formula  symmetry  system  method  remark  result
YGaTl intermetallic  No. 189  on the lattice of YGaSn  PBEsol  -  nearest-neighbor distance averaged over all atoms 2.836 angstrom; mean Tl-site bond distance (CN = 4) 2.833 angstrom
TiVSe2Te2  -  2D form  PBEsol  doubtful  E_vac − E_F 4.7 eV
ordered Sn0.5Ge0.5STe0.25Se0.75  -  2D form, -0.8% biaxial strain in its plane  LDA  -  E_strain 1.620 meV/atom; average in-plane stress (tensile positive) -0.806 N/m
Au2IBr  I41md  -  PBEsol+D3(BJ)  -  electron effective mass 0.50 m₀
zinc mercury telluride (Zn5HgTe6)  No. 156  -  Stillinger-Weber (force field)  -  volume 29 Å³ per atom
Ti4CoNiCu2 intermetallic  No. 99  +2.4% biaxial strain in the (110) plane  EAM (force field)  -  volume 15 Å³ per atom
ordered Si0.5Ge0.5  No. 194  -  PBE  -  formation energy 0.4 eV/atom
Ge2SbAlSe5  No. 156  +0.8% biaxial strain in the (0001) plane  rev-vdW-DF2  -  volume 24 Å³ per atom
CuSiN2  No. 187  -  PBE+D3(BJ)  -  near-Fermi-level density of states (DOS, window half-width ≈ 0.2 eV) 0.268 states/eV per atom; average Fermi velocity 5.586 10⁵ m/s
niobium ruthenium iridium oxide (Nb2RuIrO8)  No. 65  -  SevenNet-0 (machine-learned potential)  -  volume 12 Å³ per atom
Ti5B2Si  No. 140  on the lattice of V5B2Si  r2SCAN  -  near-Fermi-level density of states (DOS, window half-width ≈ 0.4 eV) 1.050 states/eV per atom
yttrium scandium gallium nitride (YScGaN3)  No. 6  -  MACE-MPA-0 (machine-learned potential)  -  volume 12 Å³ per atom
Cu2InGaSe4  I-42m  +1.5% uniaxial strain along [001]  PBE  -  mean strain normal to the load axis -0.562 %
L10 NiFe  No. 123  -1% biaxial strain in the (001) plane  CHGNet 0.3.0 (machine-learned potential)  -  lowest optical-branch frequency at the BZ center (negative for an imaginary mode) 128.1 cm⁻¹
europium indium fluoride (EuInF5)  No. 19  -  PBE+U  -  maximum local spin moment 6.740 Bohr magnetons
magnesium vanadium oxide (MgV2O4)  No. 74  +3% shear strain between [100] and [001]  PET-OMat-S (machine-learned potential)  -  E_strain 3.312 meV/atom; τ 2.869 GPa